Rb(HF)(H2PO4) (space group Pna21) was studied in r2SCAN shifted to the HSE06 gap, where its long-wavelength refractive index equals 1.47, its optical permittivity ε_opt equals 2.17, its refractive index at 589 nm equals 1.48, its birefringence Δn at long wavelengths equals 0.015, its birefringence at a wavelength of 589 nm equals 0.016 and its Abbe no. equals 93.
Within r2SCAN+U shifted to the HSE06 gap, MgUF5 (space group C2/c) is found to have a long-wavelength refractive index of 1.51, an optical permittivity ε_opt of 2.29, a refractive index at 589 nm of 1.54, a birefringence Δn at long wavelengths of 0.010, a birefringence at a wavelength of 589 nm of 0.011 and a direct-transition absorption onset at α = 1 × 10⁴ cm⁻¹ of 3.20 eV.